Calculated properties

We ran PBE0-D3(BJ)//ωB97X-D3(BJ) on dissociative electron attachment to gas-phase SiH3(OH) forming OH⁻ and SiH3 (remark: not checked against measurements) and found that its thermodynamic threshold (T = 0 K) is 3.43 eV.
We ran PBE0-D3(BJ)//ωB97X-D3(BJ) on the gas-phase dissociative electron attachment e⁻ + LaCl2(NEtMe) → LaCl2⁻ + NEtMe (remark: not checked against measurements) and found that its thermodynamic threshold (T = 0 K) is 2.53 eV.
We ran ωB97M-V//ωB97X-D3(BJ) on the gas-phase dissociative ionization e⁻ + LaCl3(C2H4) → LaCl3⁺ + C2H4 + 2 e⁻ (remark: not checked against measurements) and found that its thermodynamic threshold (T = 0 K) is 10.80 eV.
When the gas-phase dissociative electron attachment e⁻ + PH(tBu) → PH⁻ + tBu is calculated with r²SCAN-D4//ωB97X-D3(BJ) (remark: not checked against measurements), the thermodynamic threshold (T = 0 K) is 1.37 eV.
We ran B2GP-PLYP-D3(BJ)//ωB97X-D3(BJ) on the gas-phase dissociative electron attachment e⁻ + CF3C≡CH → CF2CCH + F⁻ (parent molecule: 3,3,3-trifluoropropyne) (remark: not checked against measurements) and found that its thermodynamic threshold (T = 0 K) is 1.58 eV.
We ran B2GP-PLYP-D3(BJ)//ωB97X-D3(BJ) on the dissociative attachment process e + GeFI3 → I⁻ + GeFI2 in the gas phase (remark: not checked against measurements) and found that its thermodynamic threshold (T = 0 K) is -0.47 eV.
When the dissociative attachment process e + InH2(OH2) → H⁻ + InH(OH2) in the gas phase is calculated with CCSD(T)//ωB97X-D3(BJ) (remark: not checked against measurements), the thermodynamic threshold (T = 0 K) is 0.74 eV.
We ran PBE0-D3(BJ)//ωB97X-D3(BJ) on the gas-phase dissociative ionization e⁻ + Al(MeCp) → Al⁺ + MeCp + 2 e⁻ (remark: not checked against measurements) and found that its thermodynamic threshold (T = 0 K) is 9.96 eV.
When the gas-phase dissociative electron attachment e⁻ + SiCl2(NEt2) → SiCl2⁻ + NEt2 is calculated with B2GP-PLYP-D3(BJ)//ωB97X-D3(BJ) (remark: not checked against measurements), the thermodynamic threshold (T = 0 K) is 1.17 eV.
We ran ωB97M-V//ωB97X-D3(BJ) on the gas-phase dissociative electron attachment e⁻ + VO2(OH) → VO(OH) + O⁻ (remark: not checked against measurements; unsure, as CCSD(T) disagrees) and found that its thermodynamic threshold (T = 0 K) is 3.78 eV.
We ran ωB97M-V//ωB97X-D3(BJ) on the gas-phase dissociative ionization e⁻ + SnMe2 → SnMe⁺ + CH3 + 2 e⁻ (remark: not checked against measurements) and found that its thermodynamic threshold (T = 0 K) is 9.09 eV.
When the P(CF3)2⁻ + CF3 channel of dissociative attachment to P(CF3)3 in the gas phase is calculated with PBE0-D3(BJ)//ωB97X-D3(BJ) (remark: not checked against measurements), the thermodynamic threshold (T = 0 K) is 0.10 eV.
We ran PBE0-D3(BJ)//ωB97X-D3(BJ) on the gas-phase reaction e + AuCl(NH3) → NH3⁺ + AuCl + 2e (remark: not checked against measurements) and found that its thermodynamic threshold (T = 0 K) is 12.00 eV.
We ran B2GP-PLYP-D3(BJ)//ωB97X-D3(BJ) on the dissociative attachment process e + Si(O)H(OH) → H⁻ + SiO(OH) in the gas phase (remark: not checked against measurements) and found that its thermodynamic threshold (T = 0 K) is 3.16 eV.
When the gas-phase dissociative ionization e⁻ + ReOF → ReF + O⁺ + 2 e⁻ is calculated with ωB97M-V//ωB97X-D3(BJ) (remark: not checked against measurements; a ground state's spin is unsure), the thermodynamic threshold (T = 0 K) is 20.23 eV.
When the dissociative attachment process e + PF2Br → Br + PF2⁻ in the gas phase is calculated with CCSD(T)//ωB97X-D3(BJ) (remark: not checked against measurements), the thermodynamic threshold (T = 0 K) is 2.19 eV.
When the gas-phase dissociative ionization e⁻ + SiH2Et → SiH2⁺ + C2H5 + 2 e⁻ is calculated with PBE0-D3(BJ)//ωB97X-D3(BJ) (remark: not checked against measurements), the thermodynamic threshold (T = 0 K) is 11.66 eV.
We ran B2GP-PLYP-D3(BJ)//ωB97X-D3(BJ) on electron-induced dipolar dissociation (DD) of an isolated SF molecule into S⁺ and F⁻ (remark: not checked against measurements) and found that its thermodynamic threshold (T = 0 K) is 10.44 eV.
We ran CCSD(T)//ωB97X-D3(BJ) on the gas-phase dissociative ionization e⁻ + GaMe2(CF3) → GaMe(CF3)⁺ + CH3 + 2 e⁻ (remark: not checked against measurements) and found that its thermodynamic threshold (T = 0 K) is 10.37 eV.
When the dissociative attachment process e + CrOBr → O⁻ + CrBr in the gas phase is calculated with CCSD(T)//ωB97X-D3(BJ) (remark: not checked against measurements; some of this molecule's thresholds have a large triples correction), the thermodynamic threshold (T = 0 K) is 3.74 eV.
When the RuF⁻ + OH channel of dissociative attachment to RuF(OH) in the gas phase is calculated with r²SCAN-D4//ωB97X-D3(BJ) (remark: not checked against measurements), the thermodynamic threshold (T = 0 K) is 2.82 eV.
We ran ωB97M-V//ωB97X-D3(BJ) on electron-impact cracking of IrCl3(OH) gas to IrCl2(OH)⁺ + Cl + 2e⁻ (remark: not checked against measurements) and found that its thermodynamic threshold (T = 0 K) is 11.49 eV.
We ran PBE0-D3(BJ)//ωB97X-D3(BJ) on the gas-phase dissociative electron attachment e⁻ + Zr(OiPr)4 → Zr(OiPr)3⁻ + OiPr (remark: not checked against measurements) and found that its thermodynamic threshold (T = 0 K) is 4.58 eV.
We ran r²SCAN-D4//ωB97X-D3(BJ) on the gas-phase dissociative ionization e⁻ + Mo(NtBu)2(NMe2) → Mo(NtBu)(NMe2) + NtBu⁺ (rearranged) + 2 e⁻ (remark: not checked against measurements) and found that its thermodynamic threshold (T = 0 K) is 10.64 eV.
When the gas-phase dissociative ionization e⁻ + Sb(SiH3)2 → Sb(SiH3) + SiH3⁺ + 2 e⁻ is calculated with ωB97M-V//ωB97X-D3(BJ) (remark: not checked against measurements), the thermodynamic threshold (T = 0 K) is 10.37 eV.
When the negative-ion formation pathway Sr(OH) + e⁻ → OH⁻ + Sr in the gas phase is calculated with CCSD(T)//ωB97X-D3(BJ) (remark: not checked against measurements), the thermodynamic threshold (T = 0 K) is 2.25 eV.
We ran B2GP-PLYP-D3(BJ)//ωB97X-D3(BJ) on the gas-phase dissociative ionization e⁻ + SiPhCl3 → SiCl3⁺ + Ph + 2 e⁻ (remark: not checked against measurements) and found that its thermodynamic threshold (T = 0 K) is 12.26 eV.
We ran r²SCAN-D4//ωB97X-D3(BJ) on the gas-phase dissociative electron attachment e⁻ + InMe(PH3) → In(PH3)⁻ + CH3 (remark: not checked against measurements) and found that its thermodynamic threshold (T = 0 K) is 1.48 eV.
We ran B2GP-PLYP-D3(BJ)//ωB97X-D3(BJ) on the gas-phase ion-pair formation e⁻ + AlF3(py) → AlF2(py)⁺ + F⁻ + e⁻ (py: pyridine) (remark: not checked against measurements) and found that its thermodynamic threshold (T = 0 K) is 9.29 eV.
We ran r²SCAN-D4//ωB97X-D3(BJ) on the gas-phase dissociative ionization e⁻ + Al(vinyl)2 → Al(vinyl)⁺ + C2H3 + 2 e⁻ (remark: not checked against measurements) and found that its thermodynamic threshold (T = 0 K) is 9.93 eV.
We ran PBE0-D3(BJ)//ωB97X-D3(BJ) on the gas-phase dissociative ionization e⁻ + Zr(MeCp)Me(OMe) → Zr(MeCp)(OMe) + CH3⁺ + 2 e⁻ (remark: not checked against measurements) and found that its thermodynamic threshold (T = 0 K) is 12.90 eV.
We ran CCSD(T)//ωB97X-D3(BJ) on the gas-phase ion-pair formation e⁻ + (CH2SiH3)2 → SiH3CHCH2SiH3⁺ + H⁻ + e⁻ (parent molecule: 1,4-disilabutane) (remark: not checked against measurements) and found that its thermodynamic threshold (T = 0 K) is 10.28 eV.